DFT results

With HSEsol, we obtain for Ni6CuAgIn4 (space group I4/mmm, No. 139) a mean density of states in a window of roughly ±0.4 eV centred on E_F of 0.337 states/eV per atom.
Calculations on Pt7Cu (space group Fm-3m) (+2% uniaxial strain along [111], other dimensions held) with MEAM (force field) yield a strain-induced change in total energy of 6.259 meV per atom and a uniaxial stress (+ tensile, − compressive) of 6.560 GPa.
Calculations on VSi3C4 (space group R3m, No. 160) with r²SCAN yield a net magnetization of 0.12 μB/atom.
Calculations on Fe5Co2Ni (space group R3m, No. 160) with HSE yield a mean density of states in a window of roughly ±0.2 eV centred on E_F of 0.270 states/eV per atom, a spin polarization near the Fermi level of -16.17 % and a largest local spin magnetic moment μ_spin of 3.265 μB.